Calculated properties

Q: What does dielectric-dependent PBE0 give for GaN covered by Al₀.₈Nd₀.₂O₁.₅ (remark: a learned potential made the glass; 4f levels left out)?
A: The calculated insulator band gap is 6.72 eV.

Q: What does r²SCAN+rVV10 give for Ar(100) [Fm-3m]/KrF₂(101) [I4/mmm]?
A: The work of separation (WoS) is 0.0876 J/m², the minimum atom–atom distance between film and substrate is 3.22 angstrom and the interfacial dipole energy is -0.0738 eV.

Q: What does r²SCAN+rVV10 give for In(101) [I4/mmm]/CuAlO₂(01-12) [R-3m] (remark: this method failed a lab check: work of separation)?
A: The work of separation (WoS) is 0.604 J/m².

Q: What does r²SCAN+rVV10 give for P63mc InN(11-20) on P-4m2 Ga2AsP(100) [zincblende (110)]?
A: The work of separation (WoS) is 1.30 J/m², the minimum atom–atom distance between film and substrate is 1.77 angstrom and the interfacial dipole energy is -0.434 eV.

Q: What does r²SCAN+rVV10 give for a Re(0001) coating on N-terminated MoN(11−20)?
A: The interfacial cleavage energy is 3.56 J/m², the Wad (capped at 2γ_metal) is 3.56 J/m², the contact angle θ is 83.7 deg and the equilibrium interfacial distance d0 is 1.05 angstrom.

Q: What does r²SCAN+rVV10 give for R-3m Ti5Al2C3(0001) on P63mc AlN(0001)B, fit 2?
A: The minimum atom–atom distance between film and substrate is 2.34 angstrom and the interfacial dipole energy is 1.26 eV.

Q: What does r²SCAN+rVV10 with HSE06 band edges give for the GeO₂(110) [P4₂/mnm]/InP(110) [F-43m] interface?
A: The hole barrier from GeO₂ into InP is -1.98 eV and the electron barrier from InP into GeO₂ is 0.389 eV.

Q: What does r²SCAN+rVV10 give for MgBr₂(0001) [P-3m1]/LaVO₄(010) [P2₁/c]?
A: The work of separation (WoS) is 0.225 J/m², the minimum atom–atom distance between film and substrate is 3.02 angstrom and the interfacial dipole energy is -0.267 eV.

Task: estimate the r²SCAN+rVV10 with HSE06 band edges result for the TiSe₂–monolayer WSSe (Se side down) interface (remark: this method failed a lab check: a barrier's change between two contacts, against spectra).
Answer: Schottky barrier to the conduction band 1.92 eV and Schottky barrier to the valence band 0.0134 eV

Task: estimate the r²SCAN+rVV10 result for FeNi₃(100) [Pm-3m]/KI(100) [Fm-3m].
Answer: minimum atom–atom distance between film and substrate 2.99 angstrom and interfacial dipole energy 2.35 eV

Q: What does r²SCAN+rVV10 give for GaSe(0001) [P-6m2]/NaInS₂(10-11) [R-3m]?
A: The work of separation (WoS) is 0.226 J/m², the minimum atom–atom distance between film and substrate is 2.92 angstrom and the interfacial dipole energy is 0.165 eV.

Q: What does G0W0 with spin-orbit coupling give for BeGa₂SnP₄ (I-4, tetragonal)?
A: The calculated VBM–CBM gap is 1.9 eV.

Q: What does r²SCAN+rVV10 with HSE06 band edges give for Pna21 ZnGeN2(100) on 4H SiC(10-10), fit 2?
A: The hole barrier from ZnGeN₂ into SiC is -0.331 eV and the electron barrier from SiC into ZnGeN₂ is -0.208 eV.

Q: What does r2SCAN meta-GGA give for ZrO₂ with an Ir₃La metal gate (remark: a learned potential made the glass; this method failed a lab check: effective work function on HfO₂)?
A: The effective workfunction Φ_eff is 3.84 eV.

Q: What does r²SCAN+rVV10 with HSE06 band edges give for the NiAl(110)–monolayer Sb₂Te₃ interface (remark: the sheet didn't stay whole; this method failed a lab check: a barrier's change between two contacts, against spectra)?
A: The Schottky barrier to the conduction band is -0.116 eV and the Schottky barrier to the valence band is 0.850 eV.

Q: What does r2SCAN meta-GGA give for ThHf₆ZrO₁₆(111) (P-42m, tetragonal)?
A: The surface formation energy is 1.0 J/m².

Task: estimate the DD-RSH-CAM with spin-orbit coupling result for LaY₂BiTa₂O₁₂ (C2/c, monoclinic).
Answer: calculated excess of the smallest direct bandgap over the fundamental bandgap at the DD-RSH-CAM level 0.00 eV

Task: estimate the r²SCAN+rVV10 with HSE06 band edges result for Cu(110) [Fm-3m]/SrO(100) [Fm-3m], coincidence cell 2 (remark: this method failed a lab check: a barrier's change between two metals on one substrate).
Answer: Schottky barrier to the conduction band 1.45 eV and Schottky barrier to the valence band 3.32 eV

Task: estimate the r²SCAN+rVV10 result for Fm-3m Ir(100) on Fm-3m Co2MnGa(100), fit 2.
Answer: work of separation (WoS) 6.80 J/m², minimum atom–atom distance between film and substrate 2.54 angstrom and contact potential across the interface 1.31 eV

Task: estimate the r²SCAN+rVV10 with HSE06 band edges result for I-42d CuAlSe2(110) on F-43m SiC(110).
Answer: hole barrier from CuAlSe₂ into SiC 0.421 eV and electron barrier from SiC into CuAlSe₂ 0.507 eV

Q: What does r2SCAN meta-GGA give for Hf₂ZrO₃ (P-62m, hexagonal)?
A: The enthalpy of formation is -2.8 eV per atom.

Task: estimate the r²SCAN+rVV10 with HSE06 band edges result for Pd(100) [Fm-3m]/4H SiC(11-20) (remark: this method failed a lab check: a barrier's change between two metals on one substrate).
Answer: Schottky barrier to the conduction band 1.94 eV and Schottky barrier to the valence band 1.20 eV

Q: What does r²SCAN+rVV10 give for InGaN₂(010) [Pmc2₁] [wurtzite (10-10)]/ScAl₃N₄(010) [Cm] [wurtzite (11-20)]?
A: The work of separation (WoS) is 1.86 J/m², the minimum atom–atom distance between film and substrate is 1.54 angstrom and the interfacial dipole energy is 0.284 eV.

Task: estimate the a dielectric-dependent hybrid+SOC result for the Sr₀.₅Pb₀.₅TiO₃–NaSbO₃ heterointerface, (001) orientation, at the in-plane lattice constant of CaTiO₃ (remark: this method failed a lab check: barrier for electrons).
Answer: electron barrier from Sr₀.₅Pb₀.₅TiO₃ into NaSbO₃ -0.844 eV